With r2SCAN on HSE06 geometries, we obtain for copper at an interstitial site paired with calcium on the hafnium site in monoclinic hafnium(IV) oxide (charge +2, spin 1/2, about C1 symmetry, nucleus: Ca with 7 O at 2.18 to 2.39 Å and 1 Cu at 2.56 Å, part of the defect, 2.37 Å from the atom with the most spin) (remark: the isotropic part lacks core polarization) an isotropic ⁴³Ca hyperfine coupling a of -2.04 MHz and an axial ⁴³Ca hyperfine coupling b (A∥ = a + 2b) of -1.39 MHz.
With r2SCAN on HSE06 geometries, we obtain for calcium on the yttrium site paired with calcium on the yttrium site in cubic yttrium sesquioxide (Ia-3) (charge -1, spin 1/2, on the Y site with 6 O at a mean 2.28 Å and the Y site with 6 O at a mean 2.28 Å, about C1 symmetry, nucleus: Ca with 6 O at 2.24 to 2.63 Å, part of the defect, 2.63 Å from the atom with the most spin) (remark: this charge is never the stable one; the isotropic part lacks core polarization) an isotropic ⁴³Ca hyperfine coupling a of 4.67 MHz and an axial ⁴³Ca hyperfine coupling b (A∥ = a + 2b) of -0.83 MHz.